Simulation summary

We ran GGA-PBEsol on monoclinic HfTaNbWC4 (Cm, monoclinic) and found that its density of states within about 0.4 eV of the Fermi energy is 0.316 states/eV per atom, its Voigt–Reuss–Hill shear modulus is 222.4 GPa, its isotropic Young's modulus in the Voigt–Reuss–Hill (VRH) scheme is 543.4 GPa, its highest phonon frequency at q = 0 for the cell used in the calculation is 692.2 cm⁻¹, its mixing enthalpy with respect to Cm HfNb2WC4 and Cm HfTa2WC4 is -1.082 meV/atom and its Voigt-Reuss-Hill Poisson ratio ν_VRH is 0.222. We ran r2SCAN meta-GGA on the (311) facet of L12 Pt3Al (3.5 Å thick film) (remark: doubtful: the cells may differ in a second way, such as a distortion that only some of them made, so their differences needn't come from the stated change) and found that its work function Φ is 5.15 eV. When the (100) facet of monoclinic Fe6Ga2Al (C2/m, monoclinic) (5.9 Å thick film) is calculated with r²SCAN+rVV10, the density of states within about 0.2 eV of the Fermi energy is 0.519 states/eV per atom, the spin polarization P close to the Fermi level is -26.75 % and the maximum site-projected spin moment is 3.164 μ_B. We ran HSE06 hybrid DFT on the (110) facet of tetragonal Y5Au4Al (P4/mmm, tetragonal) (10.1 Å thick film) and found that its calculated bandgap is 0.00 eV. When the (110) facet of monoclinic IrSnSe (P2_1/c, monoclinic) (8.6 Å thick film) is calculated with mTASK, the work function Φ is 4.92 eV. We ran r²SCAN+SOC on the (001) facet of orthorhombic VIr2Al8 (Immm, orthorhombic) (5.5 Å thick film) and found that its density of states within about 0.2 eV of the Fermi energy is 0.621 states/eV per atom. When Sr3V2O8 (R-3m) is calculated with PBEsol+U, the calculated max. energy gap near EF is 3.995 eV and the calculated ε(lowest unoccupied) − ε(highest occupied) is 3.995 eV. Measurements on it find an optical gap of 3.85 eV (rhombohedral, fundamental absorption boundary, optical absorption). When an Al_Ga center (4-fold site) in orthorhombic SrRh2Ga2 (Cmme, orthorhombic) (1-in-12 replacement) is calculated with v2-sregTM, the density of states within about 0.4 eV of the Fermi energy is 0.410 states/eV per atom. When a Mn_In center in A15 Nb3In (1-in-8 replacement) is calculated with r2SCAN meta-GGA, the unit-cell parameter a is 5.279 angstrom, the mean dopant-site bond length (CN = 12) is 2.853 angstrom and the ΔV/V (per-atom volumes) is -1.555 %. When the (110) facet of tetragonal Y2CoZn (P4/mmm, tetragonal) (4.8 Å thick film) is calculated with HSEsol (remark: doubtful: it includes the strain energy of another functional's geometry), the γ_surf is 1.36 J/m2. We ran r²SCAN+D4 on a neutral H interstitial in CaAu2 (Imma) (24-atom cell, Ca-rich) and found that its energy of formation is 0.29 eV. When a neutral B interstitial in Ta2VN3 (P-6m2) (24-atom cell, from the pure elements) is calculated with mBEEF (remark: doubtful: it includes the strain energy of another functional's geometry), the energy of formation is 5.58 eV. We ran HSE06 hybrid DFT on the (11-20) facet of trigonal Ba2CdZnO2S2 (P3m1, trigonal) (10.2 Å thick film) and found that its mean nearest-neighbour (NN) spacing is 2.210 angstrom, its vertical distance between the film's topmost and bottommost nuclei is 8.587 angstrom and its shortest interatomic distance d_min is 1.838 angstrom. We ran GGA-PBEsol on the (11-20) facet of hexagonal LuTeH (P-6m2, hexagonal) (7.7 Å thick film) and found that its E_vac − E_VBM is 4.80 eV. We ran HSE06 hybrid DFT on GaAl4Sb5 (I-4m2) and found that its ΔEf is -0.28 eV/atom. When monoclinic Be3HgMgZnTe6 (Cm, monoclinic) is calculated with HSE06 hybrid DFT, the average distance from Zn to its 4 nearest neighbors is 2.630 angstrom and the average distance from Mg to its 4 nearest neighbors is 2.729 angstrom.